DFT results

At the PBEsol+D3(BJ)-ATM+SOC level, Fr₂TlInI₆ in #225 shows an electron effective mass m* of 0.20 m_e.
According to DFT-LDA, Sc₂CF₂ in #164 has an electron effective mass m* of 0.56 m_e.
According to GGA-PBEsol, Ca₄AsSbO in #107 has an electron effective mass m* of 0.23 m_e.
According to MVS, InSiCN in #156 has an electron effective mass m* of 0.25 m_e.
At the GGA-PBEsol level, RbLiPtF₆ in #149 (remark: doubtful: two programs disagree under PBEsol) shows an electron effective mass m* of 6.78 m_e.
At the BEEF-vdW level, AgAlSnS₄ in #82 shows an electron effective mass m* of 0.28 m_e.
At the DFT-LDA level, Al3Ga2P3Se3 in Pmm2 (remark: doubtful) shows an electron effective mass m* of 0.39 m_e.
According to r²SCAN, MgHgZn2Te4 in I-42m has an electron effective mass m* of 0.12 m_e.
At the vdW-DF-cx level, NaCaScF₆ in #143 (remark: doubtful) shows an electron effective mass m* of 5.26 m_e.
According to GGA-PBEsol, Ba₄PI₄Br in #12 (remark: doubtful) has an electron effective mass m* of 0.52 m_e.
According to MS1, HfSi₅C₆ in #146 has an electron effective mass m* of 0.47 m_e.
According to GGA-PBEsol, ZnAl₂SnN₄ in #82 has an electron effective mass m* of 0.20 m_e.
According to r²SCAN, Ca₅As₇P in #8 (remark: doubtful) has an electron effective mass m* of 0.44 m_e.
At the r2SCAN+SOC level, Y3GaAl2N6 in P3m1 shows an electron effective mass m* of 0.27 m_e.
According to r²SCAN, Ba₆ZrS₈ in #225 has an electron effective mass m* of 0.62 m_e.
According to r²SCAN, Ca₄Mg₂Sb₃As in #8 has an electron effective mass m* of 0.33 m_e.